First-principles data

crystal & space group & case & method & remark & result \\
\hline
the reaction CHCHNH* → CHCHN* + H* on Al-terminated Ni2Al3(10-11) & - & - & r2SCAN+rVV10//rev-vdW-DF2 & the same calculation in rev-vdW-DF2 missed its lab check & intrinsic activation energy of the surface step, from the adsorbed reactant 1.76 eV \\
Ni atom inserted into amorphous TiSi$_{2}$O$_{6}$ & - & charge state +1, averaged over the lowest-energy site in each cell & r2SCAN & this method missed its lab check; a learned potential made the glass & nearest-neighbour distance from Ni 1.90 angstrom \\
excess chlorine atom in a-TaC & - & in one cell, at the most stable site, with nearby atoms Ta 2.44, Ta 2.56, Ta 2.64, C 2.69 Å away & r2SCAN & a most stable site has a host atom moved to another place, and a lower one may have been missed; a learned potential made the glass & Bader atomic charge q(Cl) -0.70 e; partial atomic volume Ω_Cl (rough estimate) 19.4 Å3; greatest distance moved by a host atom (one of the tantalum atoms) 2.53 angstrom \\
H$_{3}$O⁺-mediated Si–N hydrolysis in the SiN_x cluster model SiF$_{3}$-NHSiH$_{3}$ in aqueous acid & - & with 3 extra explicit water molecules and 1 M etchant, via an associative route & PBE0-D3(BJ)/SMD//B3LYP-D4 & this method missed its lab check; no saddle was found, so a constrained structure stands in for it & free energy at 25 °C of the third activated complex (cleavage of the Si-N bond) with the separated reactants taken as zero 31.4 kJ mol⁻¹ \\
monoclinic HfO2 & P21/c & Lu on Hf's site next to a vacancy of O, on the O site with 3 Hf neighbours at a mean 2.08 Å, net spin 1 μB at charge 0 and 0 μB at charge -1 & HSE06 & the host also self-traps holes; such values missed their lab check & photoluminescence linewidth at 0 K for recombination of a valence-band hole with the defect in charge state -1 0.48 eV \\
diffusion of the pair of substitutional Cl and a vacancy on Al sites along the (211) twin boundary in θ-CuAl2 & - & - & RPBE & not checked against measurements; a lower path may exist & migration activation energy E$_{a}$,m parallel to [01$\bar{1}$] 1.03 eV; E$_{m}$ (in-plane, ⊥ [01$\bar{1}$]) 1.03 eV; lowest activation energy for migration along the boundary minus that in the bulk -0.07 eV; migration barrier in the easiest direction minus the bulk's, plus the segregation energy -0.58 eV \\
β-Si$_{3}$N$_{4}$(0001) with OH and NH coverages of 6.0 and 6.0 nm⁻² & - & band of the antisymmetric C-H stretch of CH3 bonded to N (the lower in wavenumber of 2 such; 9 modes per cell) at the reacting site after the step O-H* + Hf(NMe2)4 → O-Hf(NMe2)3* + HNMe2, 1.5 nm² supercell & rev-vdW-DF2 & the product may have lower forms & mean length of the bonds involved in the stretch 1.108 angstrom \\
amorphous In-Ga-Zn oxide (In:Ga:Zn = 1:2:1) & - & Ga atom (bonded to 4 O at 1.83 to 2.00 Å), defect-free, quenched sample 6 & LAK on r2SCAN geometries & such values missed their lab check; a learned potential made the glass & C_Q(⁷¹Ga) 27.6 MHz \\
amorphous AlOF & - & ligand transfer F* + Zn(CH3)2 → CH3* + ZnF(CH3), which hands CH3 to a top Al atom (originally bonded to 4 F and 2 O), 1.39 nm² cell & ωB97M-V//r2SCAN+rVV10 & r2SCAN+rVV10 missed its lab check on barriers; a higher saddle may lie on the way; a lower path may exist; a more strongly bound state lies off this path; one site of one small amorphous model; the barrier may be largely the molecule's release from another site; the starting site has a lower form & effective barrier including desorption, defined as the largest rise from any state to a later state 1.85 eV \\
wurtzite AlN & P6$_{3}$mc & Co$_{Al}$, charge -2, spin 1, about C1 symmetry, nucleus: Co with 4 N at 2.06 to 2.14 Å, part of the defect and with the most spin & PBEsol on HSE06 geometries & transition-metal guests' couplings missed their lab check; the orbital term is left out, and may be large & ⁵⁹Co Fermi contact coupling constant -108 MHz; axial part (A$_{∥}$ − A$_{iso}$)/2 of the ⁵⁹Co hyperfine coupling -13.3 MHz \\
In$_{2}$O$_{3}$ in the amorphous state & - & In atom (bonded to 5 O at 2.05 to 2.32 Å), sample 6, generated by quenching, no defect introduced & r2SCAN with semicore states & such values missed their lab check, which had only other elements; a learned potential made the glass & ¹¹⁵In quadrupolar coupling constant C_Q -202 MHz \\
V_Ga near the interface of HfO$_{2}$ with the (0001) face of GaN & - & depth 3.5 Å in GaN, interface 1 = Ga-polar (0001) GaN meeting HfO$_{2}$, 4 N nearest neighbours & r2SCAN & one site in one model; the same calculation in HSE06 missed its lab check & defect transition level (-2/-3) above E$_{V}$ of GaN 1.53 eV \\